DFT results

Task: estimate the r2SCAN result for Ag2HgGeO4 [Fmm2].
Answer: density 7.55 g/cm³

Task: estimate the r2SCAN result for TiNiRhCu [F$\bar{4}$3m].
Answer: density 8.88 g/cm³

Q: What does r2SCAN give for Mg$_{2}$HfCo$_{9}$ [R$\bar{3}$m]?
A: The density is 8.10 g/cm³.

Task: estimate the r2SCAN result for FePt [I4$_{1}$/amd].
Answer: density 14.9 g/cm³
When FePt (tetraferroplatinum, tetragonal, P4/mmm) is measured, the density is 15.16 g/cm³.

Q: What does r2SCAN give for SrCa2V2O8 [R-3m] (remark: elastically unstable)?
A: The density is 3.89 g/cm³.

Q: What does r2SCAN give for La$_{2}$Pt$_{4}$Al$_{3}$Si [P$\bar{4}$m2] (remark: elastically unstable)?
A: The density is 10.1 g/cm³.

Q: What does r2SCAN give for BaSrRh2Sn2 [P4mm, #99]?
A: The density is 6.67 g/cm³.

Q: What does r2SCAN+rVV10 give for SrPdSnSb [Cmcm]?
A: The density is 6.92 g/cm³.

Q: What does r2SCAN give for ThCr2Si2-type NpCo$_{2}$Si$_{2}$?
A: The density is 9.27 g/cm³.

Task: estimate the r2SCAN+rVV10 result for BaBiBSe$_{4}$ [C2/m].
Answer: density 5.70 g/cm³

Q: What does r2SCAN give for YAgSnSe$_{3}$ [Cmcm]?
A: The density is 6.13 g/cm³.

Task: estimate the r2SCAN result for Ba3Bi2RuO9 [P-1].
Answer: density 7.59 g/cm³

Q: What does r2SCAN+rVV10 give for La$_{2}$AuSb$_{4}$ [P$\bar{4}$m2]?
A: The density is 7.91 g/cm³.

Task: estimate the r2SCAN result for CaCuSb$_{2}$ [P4/nmm].
Answer: density 6.00 g/cm³

Q: What does r2SCAN give for BaFe$_{2}$AsN$_{2}$ [P2$_{1}$/m] (remark: elastically unstable)?
A: The density is 5.37 g/cm³.

Q: What does r2SCAN+rVV10 give for Ta$_{2}$NbTe$_{2}$S$_{4}$ [P3m1]?
A: The density is 6.92 g/cm³.